Simulation summary

HSE06+D3 gives TlInSe2 (space group I4/mcm, #140) a heat of formation of -0.62 eV atom⁻¹.
r2SCAN gives ThIr2B2C (space group I4/mmm, #139) a heat of formation of -0.74 eV atom⁻¹.
r2SCAN gives KAu(IO3)4 (space group P-1) a magnetic moment per atom of 0.00 μB/atom.
r2SCAN predicts that CH3|Ge1Si1|H at −0.48% strain with 20×10¹² electrons per cm² has a VG of 3.62 V and a gate-stack CET of 1.65 nm.
TASK predicts that ThOS (space group P4/nmm) has a calculated min. direct gap minus Eg (TASK mGGA) of 0.00 eV.
r2SCAN+U gives BaFe4O7 (space group P312) a magnetic moment per atom of 0.00 μB/atom.
r2SCAN (on a learned potential's structures, which DFT didn't relax again where its forces were small, with any size correction from that potential's own relaxations) predicts that tetragonal SrTiO3 (space group I4/mcm, #140) (ion: Cu, by: interstitial, directions: 1) has a migration energy of interstitial copper of 1.32 eV.
r2SCAN predicts that the Ag/GaP(110) interface with an interlayer of 3 atomic layers of BeTe has an electron SBH of 1.38 eV.